DFT results

| crystal | symmetry | method | volume [A^3/atom] |
|---|---|---|---|
| Co1 Ga1 Mn2 | P4/mmm, #123 | DFT-PBEsol | 12.2 |